| Formula | Space group | Case | Method | Result |
|---|---|---|---|---|
| BaSrCa4P4 | C2/m | - | r2SCAN | mean distance from Ba to its 6 nearest neighbours 3.368 Å; mean distance from Sr to its 6 nearest neighbours 3.341 Å |
| YMnGe | - | slab model of the (001) surface, with a thickness of about 14 Å, orientation given in the ordered crystal's own axes | LDA | computed band gap 0.00 eV |